Compound; Symmetry; System; Functional; Remark; Electron effective mass [m_e]
AgBGeO₄; I4̄, #82; -; optB86b-vdW; -; 0.39
SnHfZn₂O₆; P2₁/c, #14; -; PBEsol; -; 0.27
Sn₄SSe₇; Cm, #8; freestanding sheet, 2-layer stack; HSE03; doubtful; 0.31
Sc2Ag2CrW3O16; P-4m2; -; r²SCAN; doubtful; 5.71
molybdenum(VI) dichloride dioxide; Cc, #9; freestanding sheet, 1 layer thick; HISS; -; 0.86
CoSrO₆At; P312, #149; -; r²SCAN; -; 1.25
palladium(II) oxychloride; I4₁/amd, #141; -; HSE06; -; 1.30
Au₃AgCa₂Ge₂S₄Se₄; P2, #3; -; r²SCAN; -; 0.34
Sn₂Cd₂RbCs₃Te₈; P222, #16; -; LDA; -; 0.37
NbTeSeI₂; C2/m, #12; -; rev-vdW-DF2; -; 0.63
CrCu₂S₄; I4̄2m, #121; -; optB88-vdW; doubtful: the gap is so narrow that the bands may be inverted; 1.41
TiZr₂S₃Se₃; Cm, #8; -; r2SCAN+D3(BJ); doubtful; 0.69
Na₄C₄PN₃; Fmm2, #42; -; r²SCAN; -; 1.58
Ru₄SbAs₃S₄; P1, #1; -; PBEsol; -; 0.69
Pb₄O₂SBr₂; C2/m, #12; freestanding sheet, 2-layer stack; vdW-DF-cx; -; 0.28
Bi₄S₅Se; C2/m, #12; -; r²SCAN; doubtful; 0.23
Rb2TeBr3ClI2; Cm; -; r²SCAN; doubtful; 0.57
AgLa₂P₂O; C2/m, #12; -; r2SCAN+D3(BJ); -; 0.34
Bi₃Sb₃S₂Te₇; P1, #1; -; optB86b-vdW; -; 0.17
Zn₃MgCsAs₃; Pmm2, #25; -; LDA; -; 0.18
OsRbCsO₄; I4̄, #82; -; r²SCAN; -; 3.29
Zn₂Cd₃Se₃S₂; Cm, #8; -; r²SCAN; -; 0.13
Bi₃InSSeTe₄; Cm, #8; -; OFR2; -; 0.27
BaGeP2; I-42d; -; HISS; -; 0.34
CoAgRb₂Cl₆; P3̄m1, #164; -; PBEsol; -; 1.74
MnSrF₆; R3̄m, #166; -; r²SCAN; doubtful; 2.24
NbTa₃O₁₀; Pm, #6; -; PBEsol; -; 0.72
MoZrO₄; I4₁/amd, #141; -; LDA; doubtful: the gap is so narrow that the bands may be inverted; 0.80
MoBa₃O₆; C2/m, #12; -; PBEsol; -; 0.81
AlInTe₂S; Cm, #8; -; r2SCAN+D3(BJ); doubtful; 0.25
KRbCdSiS4; I222; -; WC; -; 0.34
MgCa₂S₃; Immm, #71; -; PBEsol; doubtful; 0.42